Calculated properties

* SiO2 [P6322], Cr substituting for Si, 1 in 12: GGA-PBEsol total magnetic moment per cell 2 μB, maximum local spin moment 1.519 μB
* tetragonal Mg₂AgInS₄ [I4̄2m], bismuth substituting for sulfur (Bi_{S}), 12.5% Bi: PBEsol+SOC (remark: doubtful) total magnetic moment per cell 0.172 μB, maximum local spin moment 0.043 μB
* triclinic NaAgCl₆ [P1̄], neutral sodium self-interstitial (Naᵢ), 32-atom cell: BEEF-vdW (remark: doubtful) total magnetic moment per cell 0.001 μB, maximum local spin moment 0.000 μB
* manganese disulphide, neutral manganese monovacancy (V_{Mn}) in a sheet, 36-atom cell: r2SCAN meta-GGA total magnetic moment per cell 29.08 μB, maximum local spin moment 3.150 μB